Simulation summary

harmonic transition-state theory on RPBE//rev-vdW-DF2 gives cyclo[CH2CHCHCHCHCH]* → C6H6* + H* on Mo(321) a log10 of the forward rate constant in s⁻¹ at 200 °C of 11.1, a log10 of the forward rate constant in s⁻¹ at 300 °C of 11.5, a log10 of the forward rate constant in s⁻¹ at 400 °C of 11.8 and a log10 of the reverse reaction rate per site in s⁻¹ at unit coverages and 300 °C of 5.0.